Simulation summary

compound & case & functional & remark & switching barrier [meV per formula unit] & energy of the reversed state relative to the start, with the dopants left in place [meV per formula unit] & spontaneous polarization (half the charge switched along c) [μC/cm²] \\
\hline
polar orthorhombic ZrO₂ with Ti substituting for 12.5% of the cations & (001) epitaxial film, biaxial strain of -2%, alloy modelled by one Zr₂₈Ti₄O₆₄ SQS, spatially uniform switching by oxygen transit through the metal planes, via Pbcm & LDA & not checked against measurements & 87.4 & 0.1 & 65.1 \\